yttrium pentaphosphide (space group P2₁/m, no. 11), -0.8% uniaxial strain along [010] by MACE-MPA-0 (machine-learned potential) -> mean atomic volume 20.7 Å3/atom